LAK on r²SCAN geometries run on a-InGaZnO4 obtained at a quenching rate of 3 K ps⁻¹, Zn atom (neighbours O at 1.95, 1.98, 1.98 and 1.99 Å; H at 1.94 Å; nearest metal Ga at 2.95 Å; 1.94 Å from the defect) at interstitial H (charge 0; as H on metal; nearest metals Zn at 1.8 Å, Zn at 1.9 Å, Ga at 2.5 Å, Zn at 2.8 Å and Ga at 3.2 Å) (remark: a learned potential made the glass; the structure isn't a minimum in HSE06; this form is never the stable one in HSE06) finished: net s spin on the atom (in its PAW sphere) = -0.006 electrons, net p spin on the atom (in its PAW sphere) = -0.002 electrons, net d spin on the atom (in its PAW sphere) = 0.060 electrons